Formula & Space group & Theory & Result \\
\hline
Cs4Pb9 intermetallic & I4mm, #107 & DFT-PBE & formation energy with respect to competing phases 21 meV/atom \\
Zr2Hg & I4/mmm & DFT (r2SCAN) & formation energy from the elements -0.2 eV atom⁻¹ \\
KCo2O4 (potassium cobalt oxide) & C2/m, #12 & DFT (r2SCAN) & formation energy from the elements -1.4 eV atom⁻¹ \\
K2PtBr5 (potassium platinum bromide) & P4/m, #83 & DFT (r2SCAN) & average volume per atom 34 Å^3/atom \\
antimony selenoiodide & I41md, #109 & hybrid DFT (HSE06) & theoretical minimum vertical gap between the valence and conduction bands 2.08 eV \\
CaSn intermetallic & Cmcm, #63 & DFT (r2SCAN) & average volume per atom 30 Å^3/atom \\
CsHgAs (cesium mercury arsenide) & P4/nmm, #129 & r2SCAN+rVV10 & net magnetic moment μ 0.0 μB/atom \\
Eu3BN2Br3 & R-3m, #166 & DFT (r2SCAN) & formation energy from the elements -1.8 eV atom⁻¹ \\
Mn2BeB2 & Cmmm & DFT (r2SCAN) & largest local moment 2.07 μ_B; magnetization 0.00 T; magnitude of the spin polarisation of the Fermi-level density of states 0.0 %; energy advantage of parallel spin alignment over the best alternative arrangement -77 meV per magnetic atom \\
RbInH2 (rubidium indium hydride) & Cmcm, #63 & hybrid DFT (HSE06) & average volume per atom 24 Å^3/atom \\
Lu6Ni2In intermetallic & Immm, #71 & DFT (r2SCAN) & average volume per atom 23 Å^3/atom \\
Ba2LaOsO6 (barium lanthanum osmium oxide) & C2/m, #12 & DFT (r2SCAN) & theoretical density 7.35 g/cm^3; formation energy with respect to competing phases -42 meV/atom; atomization energy per atom 5.99 eV atom⁻¹ \\